HISS run on WSTe, sheet (remark: doubtful) finished: IP = 6.32 eV
HSE12 run on KNa2P, (110) film, about 8 Å thick (on the ordered crystal's own axes), with Li for the outermost Na finished: IP = 3.52 eV
PBEsol run on K2NiO2, film with its surfaces parallel to the (110) planes, ≈11 Å thick, Ni → Fe substitution at the outermost Ni sites finished: IP = 3.35 eV
r2SCAN+D4 run on ordered Ba0.2Sr0.8O (C2/m), (010)-oriented surface, 3.7 Å thick film finished: IP = 3.26 eV
r²SCAN run on GdCuO2 (R-3m), (11-20)-oriented surface, 5.4 Å thick film finished: IP = 3.42 eV
HSE06 run on CdZn4S3Se2 (I-4m2), (100)-oriented surface, 7.8 Å thick film finished: IP = 6.12 eV
LDA run on CaAs (P-62m), (10-10)-oriented surface, 4.5 Å thick film finished: IP = 2.61 eV
r²SCAN run on Ta2SnO6 (C2/m), (010)-oriented surface, 5.8 Å thick film finished: IP = 6.00 eV
r²SCAN run on SnZnSe2 (P6_3mc), ultrathin sheet, 3-layer slab (remark: doubtful) finished: IP = 6.45 eV
LDA run on GaAlP2 (P21/m), (001) surface, 6.4 Å film finished: IP = 5.80 eV
PBEsol run on InGa3Se3S, neutral missing selenium atom (v_Se) (next to 3 Ga) in a sheet, 48-atom supercell finished: IP = 5.58 eV
r²SCAN run on monoclinic AlNbO4, (001)-oriented surface, 12.3 Å thick film finished: IP = 7.15 eV
r2SCAN+rVV10 run on ZrPbO4 (I4_1md), (110)-oriented surface, 7.4 Å thick film finished: IP = 7.88 eV
HSE06 run on Pb4SnS5 (I4/m), (110) surface, 13.1 Å film finished: IP = 4.71 eV
HISS run on La2Si2O7 (C2/m), (110) surface, 11.4 Å film finished: IP = 7.01 eV
r2SCAN+rVV10 run on AgBSe2 (P-1), ultrathin sheet, 2-layer slab finished: IP = 5.69 eV
HSE06 run on Ag2CdSiTe4 (I-42m), (100)-oriented surface, 12.5 Å thick film finished: IP = 5.95 eV
HSE06+D3(BJ) run on Na2ZrCl6 (R-3), ultrathin sheet, number of layers: 1 finished: IP = 9.15 eV
HSE06+D3 run on Mo2S3Te (P2/m), sheet, 2 layers finished: IP = 4.82 eV
r2SCAN+rVV10 run on K2NiF6 (Fm-3m), (110)-oriented surface, 11.4 Å thick film finished: IP = 8.59 eV
PBEsol run on PoGa2Se4 (I4/m), (101)-oriented surface, 9.7 Å thick film finished: IP = 5.52 eV
PBEsol run on RbAlSbH (R3m), (11-20)-oriented surface, 8.7 Å thick film finished: IP = 3.79 eV
PBEsol run on scheelite-type HfGeO4, (101)-oriented surface, 4.4 Å thick film finished: IP = 7.09 eV
HSE06+D3 run on NaH2I (P21/m), sheet, 3 layers finished: IP = 6.62 eV
r²SCAN run on Cs2MgI4 (I4/mmm), (100) surface, 14.5 Å film finished: IP = 5.38 eV
LDA run on ordered GaP0.6As0.4 (Imm2), (100)-oriented surface, 7.8 Å thick film finished: IP = 5.34 eV
LDA run on ordered In0.6Ga0.4Sb (I-4m2), (100)-oriented surface, 9.0 Å thick film finished: IP = 4.65 eV
LDA run on Pb2HgS3 (C2/m), (100) surface, 12.0 Å film finished: IP = 4.84 eV
mBEEF run on Ga3AlP3Sb (R3m), (11-20)-oriented surface, 6.0 Å thick film finished: IP = 5.50 eV
MS0 run on KAuBr3, film with its surfaces parallel to the (100) planes, ~11 Å thick, indexed on the ordered crystal's axes, outermost Br replaced by Cl finished: IP = 5.27 eV
LDA run on SrP2 (P2_1/c), (001)-oriented surface, 5.9 Å thick film finished: IP = 3.90 eV
r²SCAN run on TaAlN2 (P3m1), (11-20) surface, 6.2 Å film finished: IP = 3.78 eV